Q: What does PBE give for W3Mo2Re2C7 (C2)?
A: The magnetic moment is 0.00 Bohr magnetons per atom.

Task: estimate the PBE result for AgTe (Cmcm).
Answer: magnetic moment 0.00 Bohr magnetons per atom

Task: estimate the PBE result for Be4SiN4 (P-43m).
Answer: magnetic moment 0.00 Bohr magnetons per atom

Q: What does PBEsol give for ZrFeH3 (Cmcm) (remark: the magnetic order is undecided)?
A: The magnetic moment is 0.00 Bohr magnetons per atom.

Task: estimate the r²SCAN+U result for Cs3CoFe3O8 (P1).
Answer: magnetic moment 0.00 Bohr magnetons per atom

Task: estimate the r²SCAN+rVV10 result for PbNb(BF4)F6 (P1).
Answer: magnetic moment 0.00 Bohr magnetons per atom

Q: What does r²SCAN+rVV10 give for Y(OH)2F (P21/m)?
A: The magnetic moment is 0.00 Bohr magnetons per atom.

Q: What does r²SCAN give for CoCu2 (P-3m1) (remark: the magnetic order is undecided)?
A: The magnetic moment is 0.60 Bohr magnetons per atom.

Q: What does PBE give for OsO2 (P42/mnm)?
A: The magnetic moment is 0.00 Bohr magnetons per atom.

Task: estimate the r²SCAN result for KAlF4 (P4/mbm).
Answer: magnetic moment 0.00 Bohr magnetons per atom

Task: estimate the r²SCAN+rVV10 result for CsGaSnTe4 (P2).
Answer: magnetic moment 0.00 Bohr magnetons per atom

Q: What does r²SCAN give for CsPrCdTe3 (Cmcm) (remark: 4f moments left out)?
A: The magnetic moment is 0.00 Bohr magnetons per atom.

Q: What does r²SCAN+U give for CrNbVO6 (P42nm)?
A: The magnetic moment is 0.44 Bohr magnetons per atom.

Task: estimate the r²SCAN result for Sr2NiSbO6 (R-3).
Answer: magnetic moment 0.10 Bohr magnetons per atom

Task: estimate the PBE result for Sc2Ir6B3 (R-3m).
Answer: magnetic moment 0.00 Bohr magnetons per atom

Q: What does r²SCAN+rVV10 give for BiOsSe (P21/c)?
A: The magnetic moment is 0.00 Bohr magnetons per atom.

Task: estimate the r²SCAN+rVV10 result for Li3Ni2Mn3O8 (R-3m).
Answer: magnetic moment 0.75 Bohr magnetons per atom

Q: What does r²SCAN give for BaSrIr2Sn2 (P4/nmm)?
A: The magnetic moment is 0.00 Bohr magnetons per atom.

Task: estimate the HSE06 result for SrTiN2 (P4/nmm).
Answer: magnetic moment 0.00 Bohr magnetons per atom

Q: What does r²SCAN give for Cs3(OH)3·2H2O (Amm2)?
A: The magnetic moment is 0.00 Bohr magnetons per atom.

Q: What does PBE give for Sc6NiSi2 (P-62m)?
A: The magnetic moment is 0.28 Bohr magnetons per atom.

Q: What does r²SCAN give for NiPt2Ga4 (P4/mmm)?
A: The magnetic moment is 0.00 Bohr magnetons per atom.

Q: What does r²SCAN+D4 give for ZrH2Si2O5 (C2)?
A: The magnetic moment is 0.00 Bohr magnetons per atom.

Task: estimate the r²SCAN+rVV10 result for Y(OH)3 (P21).
Answer: magnetic moment 0.00 Bohr magnetons per atom